Task: estimate the r2SCAN result for In5Ag6Mg (space group #12).
Answer: hyperbolic window width 0.00 eV and avg. Im ε_inter for λ from 800 to 2500 nm 44

Task: estimate the r2SCAN result for Sn2In3Ag4 (space group #12).
Answer: hyperbolic window width 0.00 eV and avg. Im ε_inter for λ from 800 to 2500 nm 57

Task: estimate the r2SCAN result for In2AgMg6 (space group #189).
Answer: hyperbolic window width 0.00 eV and avg. Im ε_inter for λ from 800 to 2500 nm 59

Q: What does r2SCAN give for YPdAl2 (space group Cmcm)?
A: The hyperbolic window width is 0.00 eV and the avg. Im ε_inter for λ from 800 to 2500 nm is 27.

Q: What does r2SCAN give for alpha-cerium trialuminide?
A: The hyperbolic window width is 0.00 eV and the avg. Im ε_inter for λ from 800 to 2500 nm is 42.

Task: estimate the r2SCAN result for Zn8Cu2Pt (space group #44).
Answer: hyperbolic window width 0.00 eV and avg. Im ε_inter for λ from 800 to 2500 nm 46

Q: What does r2SCAN give for Zn7AuY2 (space group #115)?
A: The hyperbolic window width is 0.00 eV and the avg. Im ε_inter for λ from 800 to 2500 nm is 35.

Task: estimate the r2SCAN result for TaYN2 (space group #166).
Answer: hyperbolic window width 0.10 eV and avg. Im ε_inter for λ from 800 to 2500 nm 35

Task: estimate the r2SCAN result for Pd3La2Ge (space group #69).
Answer: hyperbolic window width 0.00 eV and avg. Im ε_inter for λ from 800 to 2500 nm 37

Task: estimate the r²SCAN+rVV10 result for La3Ba2Se6 (space group #12).
Answer: hyperbolic window width 0.00 eV and avg. Im ε_inter for λ from 800 to 2500 nm 0.33

Task: estimate the r2SCAN result for Al2Li3 (space group #166).
Answer: hyperbolic window width 0.02 eV and avg. Im ε_inter for λ from 800 to 2500 nm 2.1

Q: What does r2SCAN give for In2ZnSr (space group #63)?
A: The hyperbolic window width is 0.00 eV and the avg. Im ε_inter for λ from 800 to 2500 nm is 29.

Q: What does r2SCAN give for ordered MgTa0.75Nb0.25N2 (space group #166)?
A: The hyperbolic window width is 0.94 eV and the avg. Im ε_inter for λ from 800 to 2500 nm is 0.65.

Task: estimate the r2SCAN result for In4Ag2RhBa (space group #166).
Answer: hyperbolic window width 0.38 eV and avg. Im ε_inter for λ from 800 to 2500 nm 28

Task: estimate the r2SCAN result for Ga4Rh5Ba2 (space group #69).
Answer: hyperbolic window width 0.00 eV and avg. Im ε_inter for λ from 800 to 2500 nm 35

Q: What does r2SCAN give for ordered TaW0.5Mo0.5 (space group #123)?
A: The hyperbolic window width is 0.00 eV and the avg. Im ε_inter for λ from 800 to 2500 nm is 27.

Q: What does r2SCAN give for Nb3AgS6 (space group #193)?
A: The hyperbolic window width is 0.57 eV and the avg. Im ε_inter for λ from 800 to 2500 nm is 2.7.

Q: What does r2SCAN give for Ag3MgSr2 (space group #8)?
A: The hyperbolic window width is 0.00 eV and the avg. Im ε_inter for λ from 800 to 2500 nm is 30.

Task: estimate the r2SCAN result for Al7Zn5La (space group #44).
Answer: hyperbolic window width 0.00 eV and avg. Im ε_inter for λ from 800 to 2500 nm 92

Task: estimate the r2SCAN result for La3Pd4Ga7 (space group C2/m).
Answer: hyperbolic window width 0.00 eV and avg. Im ε_inter for λ from 800 to 2500 nm 50

Q: What does r2SCAN give for TlCd2Ca3 (space group #65)?
A: The hyperbolic window width is 0.00 eV and the avg. Im ε_inter for λ from 800 to 2500 nm is 13.

Task: estimate the r2SCAN result for AlAu2Mg8 (space group #44).
Answer: hyperbolic window width 0.00 eV and avg. Im ε_inter for λ from 800 to 2500 nm 35

Q: What does r2SCAN give for Ta5Si (space group #65)?
A: The hyperbolic window width is 0.00 eV and the avg. Im ε_inter for λ from 800 to 2500 nm is 50.

Task: estimate the r2SCAN result for LaCu5Ga7 (space group Imm2).
Answer: hyperbolic window width 0.00 eV and avg. Im ε_inter for λ from 800 to 2500 nm 48